First-principles data

cubic HfO2 (Fm-3m); revPBE; ΔEf: -3.2 eV atom⁻¹; vs measured: HfO2 (monoclinic, P21/c): formation enthalpy -1144.7 kJ/mol (298 K)
Li-Ba-Bi compound LiBaBi (P-6m2); DFT-PBEsol (remark: without LO-TO splitting); top zone-centre optical mode: 334 cm^-1
KNa2Cl3 (Immm); DFT-r2SCAN; frequency of the lowest Γ-point optical mode (negative values denote imaginary frequencies): 72.11 cm^-1
Cs2GeCl3I3 (R3m), uniaxial [0001] strain of -0.75%; DFT-PBEsol; volume: 36 A^3/atom